DFT results

Within r2SCAN-D4//ωB97X-D3(BJ), the gas-phase dissociative electron attachment e⁻ + GaH3(PMe3) → GaH3⁻ + PMe3 (remark: not checked against measurements) is found to have a thermochemical threshold at 0 K of 0.69 eV.